Calculations on a defect pair of Y incorporated on the Zr sublattice and H at an interstitial site (Y_{Zr}–H_{i}) in HZO (HfZrO4) (Pc) (polar orthorhombic phase, Hf and Zr in alternate (001) planes, charge -2, atom: Hf with 1 H at 2.01 Å and 7 O at 2.02 to 2.26 Å, 2.0 Å from the defect) with r2SCAN ΔSCF (remark: such values missed their lab check, which had only other elements; the frozen core may make Hf's shifts 10 to 20% too large) yield a core-level Hf 4f binding-energy shift (relative to the perfect crystal) of -0.56 eV, an initial-state part of the Hf 4f shift (relative to the perfect crystal) of -0.45 eV and a final-state (screening) part of the Hf 4f shift (relative to the perfect crystal) of -0.11 eV.

With r2SCAN+rVV10, we obtain for the etch step (*CH2)SiF3 + H2O(g) → *CH3 + SiF3(OH)(g) (H2O breaking the last Si-C back bond) on (101)-oriented α-cristobalite SiO2 with 4.9 single surface silanol groups per square nanometer (periodic slab with a lateral area of 1.63 nm²) (remark: charges from the smooth valence density) a Bader charge of the reacting C atom at the transition state of -1.37 e, a Bader charge of the reacting Si atom at the transition state of 3.22 e, a Bader charge of the reacting O atom at the transition state of -1.39 e and a Bader charge of the reacting H atom at the transition state of 0.48 e.

Calculations on Ni diffusion along the [1-210] symmetric tilt boundary with a (10-12) boundary plane in hcp Ru with PBEsol (remark: the same calculation in r2SCAN missed its lab check) yield a segregation energy from its most stable site in bulk Ru (negative if bound) of -0.58 eV.

With harmonic transition-state theory on RPBE//rev-vdW-DF2, we obtain for the reaction Ti(N(CH3)2)2(NH2)Cl* + H* → Ti(N(CH3)2)2(NH2)* + HCl* on N/Ti-terminated TiN(100) (remark: the saddle is only one stage's, and another may be higher; freeing the products takes more than this barrier; DFT didn't follow the whole path; a reactant or product has no intact minimum) a log10 of the forward rate constant in s⁻¹ (200 °C, per site at unit coverages) of -10.0, a log10 of the forward rate constant in s⁻¹ (300 °C, per site at unit coverages) of -5.7 and a log10 of the forward rate constant in s⁻¹ (400 °C, per site at unit coverages) of -2.8.

Calculations on a defect pair of B incorporated on the Al sublattice and a N interstitial (B_{Al}–N_{i}) in wurtzite aluminum nitride (charge +3, Cs symmetry, local vibrational mode: the 2nd highest of 5) with PBEsol at r2SCAN's lattice (remark: the structure may be metastable in r2SCAN) yield a harmonic wavenumber of 1200 cm-1.

Calculations on interstitial N next to a vacancy of Si in LaSi2 (I41/amd) (in a hole beside the vacant site) with r2SCAN yield a relaxation volume (216-site supercell) of 5.1 Å³, a distance from the defect atom to the nearest Si atom of 1.75 Å, a distance from the N defect atom to the center of the vacant site of 2.61 Å and a Bader charge of the N defect atom of -1.92 e.

With B3LYP-D4/C-PCM, we obtain for the first transition structure for scission of the W-O bond of WO2(OH)-OWO2OH, a molecular model of WO3, by the F⁻ ion in water (6 further explicit waters, etchant at 1 mol/L, a path on which the metal first binds the new group; at this point: W-F forms) a W-O distance (bond to the leaving group) of 1.868 Å, a magnitude of the imaginary frequency of 78 cm-1, a W-F distance (forming bond) of 3.088 Å and an angle between the forming bond and the bond to the leaving group of 79 degrees.

Calculations on the encounter complex in the gas-phase silyl-transfer reaction between ScBr3 and Si2Cl6 yielding Sc(SiCl3)Br2 and SiBrCl3 (2S+1 = 1) with r2SCAN-D4//ωB97X-D3(BJ) (remark: not checked against measurements) yield an enthalpy at 298 K relative to the separated reactants of -52.2 kJ/mol.

Calculations on H scission step BH2OC(CH3)(CHC(CH3)(O))* → BHOC(CH3)(CHC(CH3)(O))* + H* on the (100) facet of Ir with RPBE//rev-vdW-DF2 (remark: no saddle was found on the path) yield an energy of the proposed path's top relative to the gas-phase reactant of -0.35 eV.

With r2SCAN+rVV10, we obtain for a shorted capacitor of tetragonal (P42/nmc) Hf0.5Zr0.5O2 (100) between O-ended RuO2(100) electrodes (8 cation planes thick, ordered alloy, clamped to the polar phase's lattice, pseudocubic indices, fourfold axis in the plane along the polar phase's long axis, rutile RuO2 strained to fit the film, abrupt single-domain model) (remark: the same calculation in HSE06 missed its lab check; an electrode reconstructed) an electron barrier (mean of both interfaces) of 2.93 eV and a hole barrier (mean of both interfaces) of 1.87 eV.

Calculations on the reaction Mo((CH3)3CN)2(N(CH3)2)2* → Mo((CH3)3CN)(N(CH3)2)2* + (CH3)3CN* on Mo(321) precovered with 7.8 H per nm² (simulation cell of 1.67 nm² in the surface plane) with optB88-vdW//rev-vdW-DF2 (remark: the same calculation in rev-vdW-DF2 missed its lab check on clean surfaces' barriers) yield an activation barrier from the adsorbed reactant of 0.18 eV and an energy of the transition state relative to the gas-phase reactant of -3.89 eV.

Calculations on an O atom (bonded to 2 In and 2 Zn; 3.08 Å from the defect) at an O vacancy (charge 0; the missing O was bonded to 4 Zn; nearest metals Zn at 1.6 Å, Zn at 1.7 Å, Zn at 1.8 Å, Zn at 2.4 Å and Zn at 3.4 Å) in amorphous In-Zn oxide (In:Zn = 1:2) with HSE06 on r2SCAN geometries (remark: such values missed their lab check; a learned potential made the glass) yield a quadrupole coupling C_Q of ¹⁷O of -2.27 MHz.

Calculations on a defect pair of N incorporated on the O sublattice and an O monovacancy (N_{O}–V_{O}) in beta-gallium oxide (first O site 4-coordinate by Ga, mean 2.01 Å, second O site 3-coordinate by Ga, mean 1.87 Å, spin-only moments 1 μB (charge 0) and 0 μB (charge -1), charge 0 in a higher-lying local minimum) with HISS (remark: one charge is never the lowest (negative U); such values missed their lab check) yield an emission width at 0 K (electron capture at charge 0) of 0.56 eV.

With r2SCAN-D4//ωB97X-D3(BJ), we obtain for the gas-phase reaction Ta(CH3)3Cl2 + HBr → Ta(CH3)2BrCl2 + CH4 (remark: the same calculation in ωB97M-V missed its lab check on activation energies) an activation enthalpy at 298 K (from separated reactants, singlet path) of 13.5 kJ/mol.

With r2SCAN, we obtain for a Zn atom (bonded to 4 O; 3.77 Å from the defect) at an O vacancy with one H 2.2 Å away (charge -1; as H on metal; the missing O was bonded to 4 Zn; the metals nearest to the vacant site are Zn at 1.6 Å, Zn at 1.6 Å, Zn at 1.9 Å, Zn at 2.3 Å and Zn at 3.4 Å) in amorphous InZnO_x (In/Zn = 1/5) (remark: such values missed their lab check; a learned potential made the glass; it may ionize in a larger cell; metals trap two of the electrons, and in HSE06 such forms are almost never as stable as charge +1; the sign means little, as η is near 1) a quadrupole coupling C_Q of ⁶⁷Zn of -24.5 MHz and a field-gradient asymmetry η of 0.99.

Calculations on a Ga atom (bonded to 4 O; 2.43 Å from the defect) at an O vacancy (charge +2; the missing O was bonded to 1 Ga and 3 Zn; nearest metals Zn at 1.7 Å, Zn at 2.4 Å, Ga at 2.4 Å, Zn at 3.0 Å and Ga at 3.3 Å) in amorphous In-Ga-Zn-O (In:Ga:Zn = 1:1:2) with r2SCAN (remark: such values missed their lab check; a learned potential made the glass; includes a lasting rearrangement of the glass) yield a quadrupole coupling C_Q of ⁷¹Ga of 36.0 MHz and a field-gradient asymmetry η of 0.27.

With rev-vdW-DF2//r2SCAN+rVV10, we obtain for the reaction O-H* + Ti(NMe2)4 → O-Ti(NMe2)3* + HNMe2 (first ligand exchange) on hydroxylated bixbyite In2O3(111), with 3.4 bridging OH per nm² (1.78 nm² cell) (remark: not checked against measurements) an adsorption energy before reaction (negative if bound) of -1.13 eV and a reaction energy (from the separated reactants to the separated products, at the best site found) of -1.66 eV.

With r2SCAN, we obtain for an O atom (bonded to 4 In; 2.83 Å from the defect) at an O vacancy (charge +2; the missing O was bonded to 2 In and 2 Zn; nearest metals Zn at 2.1 Å, In at 2.3 Å, Zn at 2.5 Å, In at 3.0 Å and In at 3.6 Å) in amorphous InZnO_x (In/Zn = 1/1) (remark: such values missed their lab check; a learned potential made the glass; includes a lasting rearrangement of the glass) a quadrupole coupling C_Q of ¹⁷O of -1.34 MHz and a field-gradient asymmetry η of 0.87.

With LC-ωPBE-D3(BJ)/SMD//B3LYP-D4 with no outer waters, we obtain for the aqueous conversion of [GeCl(OH)(H2O)2] (seesaw, singlet) to [GeCl(OH)(H2O)] (trigonal pyramidal, singlet) (H₂O(l) used to balance the equation) (remark: not checked against measurements) a standard Gibbs energy change at 25 °C of -17.4 kJ/mol.

With PBEsol on r2SCAN geometries, we obtain for Sc diffusion by exchange with a vacancy in titanium disilicide (TiSi2) (Cmcm) (Ti-site substitution plus Ti vacancy, a < c < b cell convention) (remark: not checked against measurements; an upper bound; activation energies built on it missed their lab check) a migration barrier (along [001]) of 5.05 eV, a upper bound on the migration barrier (within the (010) plane) of 5.82 eV, a upper bound on the migration barrier (in all three dimensions) of 6.86 eV and a top of the highest hop in which the guest moves (above the lowest guest-vacancy pair) of 4.45 eV.

With HSE06, we obtain for a defect pair of La incorporated on the Hf sublattice and Cu at an interstitial site (La_{Hf}–Cu_{i}) in monoclinic hafnium oxide (charge -1, spin 1/2, about C1 symmetry, nucleus: Hf with 7 O at 2.08 to 2.25 Å and 1 Cu at 2.59 Å, 2.59 Å from the atom with the most spin) (remark: hardly checked against measurements for such a metal; this charge is never the stable one; the orbital term is left out, and may be large; the isotropic part lacks core polarization) a principal ¹⁷⁷Hf hyperfine value (smallest in size) of 9.33 MHz, a principal ¹⁷⁷Hf hyperfine value (middle in size) of 11.8 MHz and a principal ¹⁷⁷Hf hyperfine value (largest in size) of 29.7 MHz.

With r2SCAN ΔSCF on HSE06 geometries, we obtain for a Si atom (bonded to 1 O at 1.60 Å, 2 N at 1.72 to 1.76 Å and 1 Si at 2.59 Å; 1.4 Å from the defect's centre; 1.6 Å into the amorphous Si2N2O from the interface) at an O vacancy (charge 0; 2.8 Å into the amorphous Si2N2O from the interface) in a stack of Si2N2O/Si(001) (remark: atoms' shifts narrowly missed their lab check; one small model of the interface; the frozen core made Si's shifts 12% too large in test molecules) a core-level Si 2p binding-energy shift (relative to the same atom without the defect) of -0.53 eV.

With r2SCAN on HSE06 geometries, we obtain for Rh on Ti's site in tetragonal SrTiO3 (I4/mcm) (charge 0, spin 1/2, about C1 symmetry, nucleus: O with 1 Ti at 1.95 Å, 1 Rh at 1.96 Å and 3 Sr at 2.68 to 2.76 Å, 1.96 Å from the atom with the most spin, mean of 2 alike) (remark: some of the distortion may be the host's own; in a test radical the isotropic part was over 25% off the all-electron value) an isotropic ¹⁷O hyperfine coupling a of -7.60 MHz and an axial ¹⁷O hyperfine coupling b (A∥ = a + 2b) of -11.0 MHz.

Calculations on a single Zn adatom at a close-packed step of Nb(110) with transition-state theory on RPBE with PBEsol's prefactor (remark: the same calculation in r2SCAN+rVV10 missed its lab check on barriers; the slab's magnetism may be an artefact) yield a rate per path of descending the step by a hop (25 °C) of 1.8e+07 s⁻¹, a rate per path of descending the step by a hop (100 °C) of 1.8e+08 s⁻¹, a rate per path of descending the step by a hop (250 °C) of 2.4e+09 s⁻¹ and a rate per path of descending the step by a hop (400 °C) of 1e+10 s⁻¹.